Computed values

Al4Y [Imma] was studied in r2SCAN meta-GGA, where its formation energy per atom equals -0.37 eV atom⁻¹. Within DFT (PBEsol), LaYTa2O8 [P2] is found to have a formation energy per atom of -3.32 eV atom⁻¹. PtZrS4 [Imma] was studied in DFT (PBE), where its formation energy per atom equals -0.86 eV atom⁻¹. Within DFT (PBE), In2GaAlSb2As2 [Cm] is found to have a formation energy per atom of -0.19 eV atom⁻¹. Within DFT (PBEsol), PdPtGeSi [Pm] is found to have a formation energy per atom of -0.59 eV atom⁻¹. When RuO2 (P42/mnm) is measured, the formation enthalpy is -72.8 kcal/mol, or -1.05 eV/atom (298 K). ruthenium oxide [Pa-3] was studied in SevenNet-0 (machine-learned potential), where its formation energy per atom equals -0.96 eV atom⁻¹. InAl3As4 [P-43m] was studied in DFT (PBEsol), where its formation energy per atom equals -0.37 eV atom⁻¹. NbHfCN [P3m1] was studied in PW91 (remark: doubtful: it includes the strain energy of another functional's geometry), where its formation energy per atom equals -1.21 eV atom⁻¹. Within rev-vdW-DF2, GeSb2STe3 [R3m] is found to have a formation energy per atom of -0.16 eV atom⁻¹. Y2CaTe3Se [Pm] was studied in PET-OMat-S (machine-learned potential), where its formation energy per atom equals -1.60 eV atom⁻¹. Bi3Sr2Rb5 [I4/mmm] was studied in PET-OMAD-S (machine-learned potential), where its formation energy per atom equals -0.53 eV atom⁻¹. Within PET-OMat-S (machine-learned potential), In2PAs [P3m1] is found to have a formation energy per atom of -0.22 eV atom⁻¹. InScO3 [Pna2_1] was studied in DFT (PBEsol) (remark: doubtful: it includes the strain energy of another functional's geometry), where its formation energy per atom equals -2.58 eV atom⁻¹. Within SevenNet-0 (machine-learned potential), Nb2AgLiN3F3 [C2] is found to have a formation energy per atom of -1.45 eV atom⁻¹. Na6SO5 [P3] was studied in DFT (PBEsol), where its formation energy per atom equals -1.07 eV atom⁻¹. sudburyite (PdSb) [P63/mmc] was studied in DFT (PBE), where its formation energy per atom equals -0.32 eV atom⁻¹.